With hybrid DFT (HSE06), we obtain for osmium on the hafnium site in monoclinic HfO2 (space group P2_1/c) (charge -1, spin 1/2, about C1 symmetry, nucleus: Os with 6 O at 2.01 to 2.21 Å, part of the defect and with the most spin) (remark: transition-metal guests' couplings missed their lab check; much of the isotropic part may be the PAW potential's error; the PAW potential made test molecules' isotropic parts too large; the orbital term is left out, and may be large; the isotropic part lacks core polarization; in a test radical the isotropic part was over 25% off the all-electron value) an isotropic ¹⁸⁹Os hyperfine coupling a of -253 MHz.

Calculations on osmium on the gallium site in GaN (charge +3, spin 1, about C3v symmetry, nucleus: Os with 4 N at 1.86 to 1.88 Å, part of the defect and with the most spin) with PBEsol on HSE06 geometries (remark: transition-metal guests' couplings missed their lab check; much of the isotropic part may be the PAW potential's error; the PAW potential made test molecules' isotropic parts too large; the orbital term is left out, and may be large; the isotropic part lacks core polarization) yield an isotropic ¹⁸⁹Os hyperfine coupling a of -146 MHz.